We ran r²SCAN+rVV10 on the reaction Si(nBu)(OH)3 → C4H11O3Si* + H* (by C-H scission; Si(nBu)(OH)3 = butyltrihydroxysilane) on clean Ru(0001) (1.01 nm² cell) (remark: crowded by its periodic images) and found that its d_TS(C–H) of the bond cleaved in the reaction is 1.50 Å and its TS imaginary frequency (lower bound) is 931 cm⁻¹. When the reaction hexyne → C6H9* + H* (by C-H scission; hexyne = 3-hexyne) on clean Co(0001) (0.84 nm² cell) is calculated with r²SCAN+rVV10, the d_TS(C–H) of the bond cleaved in the reaction is 1.59 Å, the TS imaginary frequency (lower bound) is 973 cm⁻¹ and the ZPE correction to the transition-state energy, relative to the separated reactants is -0.18 eV. We ran r²SCAN+rVV10 on the reaction Hf(NEtMe)4 → C12H31HfN4* + H* (by C-H scission, on the surface's metal atoms; Hf(NEtMe)4 = tetrakis(ethylmethylamido)hafnium) on (2×1)-O/W(110) with 1/2 ML of O at 3-fold sites (1.13 nm² cell) (remark: crowded by its periodic images) and found that its d_TS(C–H) of the bond cleaved in the reaction is 1.47 Å and its TS imaginary frequency (lower bound) is 747 cm⁻¹. When the etch step (*Si)2CCl2 + HCl(g) → (*Si)CHCl2 + *SiCl (HCl breaking the C-Si back bond; once the site has reacted with 1 Cl2; C in place of the reacting Si atom) on Si(100)-(2×1), with one Cl on each dimer atom (1.18 nm² cell) is calculated with r²SCAN+rVV10 (remark: includes the strain of a crowded layer), the C-H distance at the transition state (a bond that the reaction forms) is 1.47 Å, the Si-Cl distance at the transition state (a bond that the reaction forms) is 2.78 Å, the scissile H–Cl bond length in the transition structure is 1.58 Å, the scissile C–Si bond length in the transition structure is 2.56 Å and the lower bound on the magnitude of the TS imaginary frequency is 1122 cm⁻¹. When the reaction SiMe3(NHSiMe3) → C6H18NSi2* + H* (by C-H scission; SiMe3(NHSiMe3) = hexamethyldisilazane) on clean Cu(111) (0.88 nm² cell) is calculated with r²SCAN+rVV10 (remark: crowded by its periodic images), the d_TS(C–H) of the bond cleaved in the reaction is 1.76 Å, the TS imaginary frequency (lower bound) is 912 cm⁻¹ and the ZPE correction to the transition-state energy, relative to the separated reactants is -0.21 eV. We ran r²SCAN+rVV10 on the reaction Mo(NMe2)4 → C8H23MoN4* + H* (by C-H scission, on the surface's metal atoms; Mo(NMe2)4 = tetrakis(dimethylamido)molybdenum) on TiN (100), bare (1.16 nm² cell) (remark: crowded by its periodic images) and found that its d_TS(C–H) of the bond cleaved in the reaction is 1.37 Å, its TS imaginary frequency (lower bound) is 687 cm⁻¹ and its ZPE correction to the transition-state energy, relative to the separated reactants is 0.02 eV. When the reaction Hf(OtBu)4 → C16H35HfO4* + H* (by C-H scission; Hf(OtBu)4 = tetrakis(tert-butoxo)hafnium) on bare Mo(110) (1.54 nm² cell) is calculated with r²SCAN+rVV10, the d_TS(C–H) of the bond cleaved in the reaction is 1.53 Å and the TS imaginary frequency (lower bound) is 1118 cm⁻¹.